DFT results

With ωB97M(2) with measured sublimation enthalpies, we obtain for the reaction RuF5(g) + 5/2 H2(g) → Ru(s) + 5 HF(g) (remark: the same calculation in ωB97M-V missed its lab check) a reaction enthalpy at 298 K of -5.56 eV.
With HSE06 (partly with r2SCAN force constants) + T-matrix and Boltzmann transport, we obtain for a vacancy on N's site in BN in F-43m (charge +3, no free-carrier scattering) (remark: the same calculation in r2SCAN missed its lab check on dopants that give free carriers; the defect's scattering is probably a little low; a lower structure may have been missed; this charge state may not be the stable one) a threshold defect concentration (lowering the lattice thermal conductivity at 300 K by 10%) of 2.5e+18 cm⁻³ and a threshold defect concentration (lowering the lattice thermal conductivity at 300 K by 50%) of 3.5e+19 cm⁻³.
Calculations on (tert-butyl)(dimethylamino)dimethylsilane adsorbed on amorphous SiO2 with 4.1 OH per nm² (1.45 nm² cell) with transition-state theory on optB88-vdW//r2SCAN+rVV10 (remark: not checked against measurements; one patch of a glass that a learned potential made; the slab has a lower form) yield a Arrhenius activation energy of molecular desorption (250 °C) of 1.19 eV, a log10 of the rate constant of molecular desorption in s⁻¹ (150 °C) of 5.2, a log10 of the rate constant of molecular desorption in s⁻¹ (250 °C) of 7.9, a log10 of the rate constant of molecular desorption in s⁻¹ (350 °C) of 9.8 and a log10 of the rate constant of molecular desorption in s⁻¹ (450 °C) of 11.1.
With DD-r2SCAN, we obtain for a vacancy of O in HfZrO4 in Pc (on the O site with 2 Hf + 2 Zr neighbours at a mean 2.19 Å, net spin 0 μB at charge 0 and 1 μB at charge -1, in a metastable form at charge 0) a mass-weighted displacement ΔQ between the charge states (0/-1) of 2.22 amu^½ Å and a largest displacement of an atom between the charge states (0/-1) of 0.13 Å.
With PBEsol ΔSCF on r2SCAN+rVV10 geometries, we obtain for a Br atom (bonded to 3 F, and to O of the surface) of intact adsorbed BrF3 on hydroxylated α-Al2O3(0001), with 15.3 bridging OH per nm² (coverage 0.73 per nm²) (remark: not checked against measurements; less sure, as electrons probably drifted into a level that the hole pulls down) a core-level Br 3d5/2 binding-energy shift (relative to Br bonded to 3 F in gaseous BrF3) of -4.05 eV.
Calculations on the reaction Si-C + H2 → Si-H + H-C of one molecule with one Si-C bond in organosilicate glass (SiCOH) with 25% of its bridges as Si-CH$_2$-Si (Si$_{32}$C$_{16}$O$_{48}$H$_{32}$ model) (at the saddle point for one representative bond, initial d(Si–C) = 1.86 Å, attacked Si bound to 2 O + 2 C, leaving C to 2 H + 2 Si, initial angles to the bond at C = 107°, 110°, 115°) with r2SCAN+rVV10 (remark: the glass is a bond-switching model; other bonds change too) yield a Bader charge of the attacked Si of 3.06 e, a Bader charge of the leaving C of -1.11 e, a Bader charge of the molecule's attacking H of -0.53 e and a Bader charge of the transferred H of 0.10 e.
With LAK on r2SCAN geometries, we obtain for an In atom (bonded to 6 O at 1.99 to 2.52 Å) in amorphous InGaZnO4 (cooled at 3 K/ps) (defect-free, quenched sample 8) (remark: such values missed their lab check, which had only other elements; a learned potential made the glass) a quadrupole coupling C_Q of ¹¹⁵In of -363 MHz.
With r2SCAN+rVV10, we obtain for the added Zr atom (originally bonded to 6 F) carrying 1 py (py = pyridine) on β-ZrF4(100) with one added ZrF4 unit (1.54 nm² cell) a Bader charge of the Zr atom of 2.82 e, a total Bader charge of the ligands of 0.17 e, an outward displacement of the Zr atom of 0.41 Å, a length of the Zr atom's shortest bond to the surface of 2.07 Å and a number of the Zr atom's remaining bonds to the surface of 3.
With HSE06 ΔSCF on r2SCAN+rVV10 geometries, we obtain for an O atom (in H2O, which has no bond to the surface; bonded to 2 H; donating an H bond to Cl) of reacted H2O2 (split into H2O (with no bond to the surface) and O (on Si)) on Si(100)-(2×1), with one Cl on each dimer atom (coverage 0.85 per nm²) (remark: not checked against measurements; other products may be lower) a core-level O 1s binding-energy shift (relative to O bonded to H and O in gaseous H2O2) of -2.80 eV.
With TASK, we obtain for an In dangling bond (back-bonded to two P and one O) near the Al$_2$O$_3$/In-terminated InP(001) interface (0.4 Å beneath interface 1 in InP, upper cation-terminated (001) InP–Al$_2$O$_3$ interface) (remark: one site in one model; shallow levels aren't counted; includes a wider rearrangement of the stack) a stable charge with the Fermi level at the VBM of InP of 1 e and a stable charge with the Fermi level at the CBM of InP of -1 e.
With RPBE ΔSCF on r2SCAN+rVV10 geometries, we obtain for a surface Rh atom (bonded to 9 Rh; level with the surface's top heavy atom; one of 16 alike) of bare Rh(111) a core-level Rh 3d5/2 binding energy (from the Fermi level, calibrated to one measured line) of 306.78 eV and a core-level Rh 3d5/2 binding-energy shift (relative to the substrate's own line) of -0.44 eV.
Calculations on Zr$_5$Ir$_3$ in P6$_3$/mcm (r²SCAN geometry) with LAK yield a ballistic conductance per area (across the (0001) plane) of 0.510 ×10¹⁵ S/m², a ballistic conductance per area (across the (10-10) plane) of 0.290 ×10¹⁵ S/m², a ballistic conductance per area (across the (11-20) plane) of 0.290 ×10¹⁵ S/m² and a ballistic conductance per area (across the (10-11) plane) of 0.468 ×10¹⁵ S/m².